Computed values

formula  space group  case  method  CBM depth below vacuum [eV]  observed
C20H26O16Zn2  P-1  (100) surface, ending in Zn over O, from the bulk band edges  hybrid DFT (HSE06)  3.1  -
ZrPtSn  F-43m  (100) surface, ending in Pt over ZrSn, from the bulk band edges  hybrid DFT (HSE06)  3.7  -
Mg₃CdTe₄ (110) surface  P-43m  top layer MgCdTe₂, then Mg₂Te₂, from the bulk band edges  r²SCAN+rVV10  3.7  -
Zr₃GeO₈ (112) surface  I-42m  top layer O, then O and 2 O, from the bulk band edges  hybrid DFT (HSE06)  2.4  -
SiO₂ (110) surface  C222₁  top layer O, then Si, from the bulk band edges  DFT (r2SCAN)  3.1  SiO2 (amorphous): electron affinity 0.9 eV (298 K)
Na₃YBr₆ (10-1) surface  P2₁/c  top layer Br, then Br, Br and Na, from the bulk band edges  r²SCAN+rVV10  2.8  -
stannite Cu2HgSiTe4  I-42m  (110) surface, ending in HgSiTe2 over Te, from the bulk band edges  r²SCAN+rVV10  4.7  -
SrTi(PO₄)₂ (100) surface  C2/c  top layer a half-occupied layer of Sr, then O, from the bulk band edges  hybrid DFT (HSE06)  1.2  -
La₃Ta₂N₅S₂ (001) surface  I4/mmm  top layer S, then La, from the bulk band edges  hybrid DFT (HSE06)  4.6  -
LaNiB₃O₇ (001) surface  Cmme  top layer a half-occupied layer of B, then 2 B and 5 O, from the bulk band edges  r²SCAN+U  3.3  -
La₂ZnSnO₆ (10-14) surface  R-3  top layer 2 O, then La₂ZnSnO₂, from the bulk band edges  hybrid DFT (HSE06)  2.1  -
Ca3V2O8  C2/m  (001) surface, ending in Ca over 3 O, from the bulk band edges  DFT (r2SCAN)  0.7  -
SrTiSi₃O₉ (11-20) surface  P-6c2  top layer O, then a half-occupied layer of Si₂O₆, Si and 2 O, from the bulk band edges  DFT (r2SCAN)  6.0  -
Ba4Hf3O10  I4/mmm  (001) surface, ending in O over Ba, from the bulk band edges  DFT (r2SCAN)  -0.2  -
In₃AsSe₂S (010) surface  Pmn2₁  top layer InAs, then InS, from the bulk band edges  r²SCAN+rVV10  4.3  -
MgCd₄S₅ (01-120) surface  R3m  top layer MgCd₄S₅, then MgCd₄S₅, from the bulk band edges  r²SCAN+rVV10  4.5  -